First-principles data

| compound | case | theory | longest Sb bond length in the first coordination shell [Å] | mean transverse strain ε_trans [%] |
|---|---|---|---|---|
| stibnite Sb2S3 | uniaxial strain ∥ [001]: +0.75% | r2SCAN+D3(BJ) | 2.832 | -0.178 |